Calculated properties

According to r2SCAN+rVV10, the reaction SiF4(g) → SiF3* + F* (dissociative adsorption; SiF3 goes to the C atom and F to the Si atom) at an atom of a step's edge and a top atom bonded to it (bare Si and bare C) on 4H-SiC(000-1) with bilayer-height steps and H termination away from the reaction site (2.62 nm² cell) has a d(Si-C) of the new bond, product of 1.81 angstrom and a d(F-Si) of the new bond, product of 1.62 angstrom.